Computed values

rev-vdW-DF2 predicts that VC (P6$_3$/mmc, no. 194) has a softest optical mode frequency at q = 0 (negative if unstable) of 326.1 1/cm. GFN1-xTB (tight binding) predicts that Al$_4$P$_2$AsSb (Pmm2, no. 25) (uniaxial strain ε = +2% along [010]) has a softest optical mode frequency at q = 0 (negative if unstable) of 40.12 1/cm. SevenNet-0+D3(BJ) (machine-learned potential) gives willemite-II Si3N4 (I-43d) a softest optical mode frequency at q = 0 (negative if unstable) of 255.8 1/cm. PET-OMAD-S+D3(BJ) (machine-learned potential) gives Ga$_8$Se$_7$S (Pm, no. 6) a softest optical mode frequency at q = 0 (negative if unstable) of 25.27 1/cm. SevenNet-0 (machine-learned potential) gives brookite TiO2 (Pbca) (+3% biaxial strain in the (100) plane) a softest optical mode frequency at q = 0 (negative if unstable) of 80.93 1/cm. PET-OMat-S (machine-learned potential) predicts that TiTa$_2$NbO$_8$ (Imm2, no. 44) has a softest optical mode frequency at q = 0 (negative if unstable) of 48.97 1/cm. GGA-PBE predicts that clausthalite (PbSe) (-2% biaxial strain parallel to (111)) has a softest optical mode frequency at q = 0 (negative if unstable) of 26.47 1/cm. GGA-PBE gives 3C-SiC (F$\bar{4}$3m, no. 216) (+2% biaxial strain parallel to (001)) a softest optical mode frequency at q = 0 (negative if unstable) of 751.1 1/cm. revPBE+D4 predicts that MgS$_2$ (R$\bar{3}$m, no. 166) (input structure in space group C2/m) has a softest optical mode frequency at q = 0 (negative if unstable) of 169.8 1/cm. PET-OMat-S (machine-learned potential) predicts that MnNiZn$_2$Te$_4$ (Pmm2, no. 25) has a softest optical mode frequency at q = 0 (negative if unstable) of 37.09 1/cm. PET-OMAD-S (machine-learned potential) gives L12 Ni$_3$Ge (Pm$\bar{3}$m, no. 221) a softest optical mode frequency at q = 0 (negative if unstable) of 173.0 1/cm. r²SCAN gives K$_2$GaBO$_4$ (F$\bar{4}$3m, no. 216) a softest optical mode frequency at q = 0 (negative if unstable) of -209.3 1/cm. GGA-PBEsol gives Si$_3$Ge (P$\bar{4}$m2, no. 115) a softest optical mode frequency at q = 0 (negative if unstable) of 116.4 1/cm. r²SCAN gives α-GeTe (-0.8% biaxial strain parallel to (11$\bar{2}$0)) a softest optical mode frequency at q = 0 (negative if unstable) of 100.1 1/cm. GGA-PBE predicts that Ga$_2$AlSb$_3$ (Imm2, no. 44) (uniaxial strain ε = +1% along [100]) has a softest optical mode frequency at q = 0 (negative if unstable) of 52.01 1/cm. EAM (force field) predicts that Co$_3$Pt (Pm$\bar{3}$m, no. 221) (under an applied pressure of 10 GPa) has a softest optical mode frequency at q = 0 (negative if unstable) of 160.2 1/cm. PET-OMat-S (machine-learned potential) predicts that Co$_3$NiFe$_8$ (Pm$\bar{3}$m, no. 221) has a softest optical mode frequency at q = 0 (negative if unstable) of 108.0 1/cm. SevenNet-0 (machine-learned potential) predicts that hexagonal WC (P$\bar{6}$m2, no. 187) has a softest optical mode frequency at q = 0 (negative if unstable) of 402.2 1/cm. r²SCAN predicts that In$_4$PAs$_2$Sb (I$\bar{4}$2m, no. 121) has a softest optical mode frequency at q = 0 (negative if unstable) of 51.78 1/cm. GGA-PBE gives beta′-MgAg (-1.5% biaxial strain parallel to (001)) a softest optical mode frequency at q = 0 (negative if unstable) of 199.0 1/cm. PET-OMat-S (machine-learned potential) predicts that Pt$_2$Pd$_3$Ge$_2$Sn$_3$ (P3m1, no. 156) has a softest optical mode frequency at q = 0 (negative if unstable) of 34.61 1/cm. GGA-PBE gives W$_3$MoSe$_{12}$ (P4/mmm, no. 123) a softest optical mode frequency at q = 0 (negative if unstable) of -87.89 1/cm. SevenNet-0 (machine-learned potential) gives SrAgFeO$_3$ (P2/m, no. 10) a softest optical mode frequency at q = 0 (negative if unstable) of -143.6 1/cm. GFN1-xTB (tight binding) gives an atomically thin sheet of WMoS$_4$ (+3% in-plane uniaxial strain perpendicular to the shortest lattice vector) a softest optical mode frequency at q = 0 (negative if unstable) of 113.7 1/cm.